Simulation summary

According to r2SCAN meta-GGA, a Si dangling bond (backed by two O and one Si) with added O near the interface of SiO2 on Si(110) (1.4 Å into the amorphous SiO2 from interface 1) (remark: one site in one model; the site was built around H, so may be tight; a lower structure may be missing; the passivant also bonds to other atoms; not checked against measurements) has a passivation reaction energy ΔE_r (products minus reactants, O2 molecules as the atom reservoir, E_F at mid-gap of Si) of -4.91 eV and a passivation reaction energy (negative if exothermic) from H2O, releasing H2 (Fermi level at mid-gap of Si) of -2.43 eV. According to r2SCAN meta-GGA, the O-decorated •Si≡Si_3 center in the near-interface region of a HfO2/Si(001) stack (0.6 Å into the Si from interface 1, the upper (001) face of Si against HfO2) (remark: one site in one model; the site was built around H, so may be tight; a lower structure may be missing; the passivant also bonds to other atoms; not checked against measurements) has a passivation reaction energy ΔE_r (products minus reactants, O2 molecules as the atom reservoir, E_F at mid-gap of Si) of -3.54 eV and a passivation reaction energy (negative if exothermic) from H2O, releasing H2 (Fermi level at mid-gap of Si) of -1.05 eV. At the r2SCAN meta-GGA level, a Si dangling bond (backed by three Si, a model of the Pb1 centre) with added O near the interface of Si4O5N2/Si(001) interface (1.1 Å into the Si from interface 2) (remark: one site in one model; the site was built around H, so may be tight; a lower structure may be missing; the passivant also bonds to other atoms; not checked against measurements) shows a passivation reaction energy ΔE_r (products minus reactants, O2 molecules as the atom reservoir, E_F at mid-gap of Si) of -2.79 eV and a passivation reaction energy (negative if exothermic) from H2O, releasing H2 (Fermi level at mid-gap of Si) of -0.31 eV.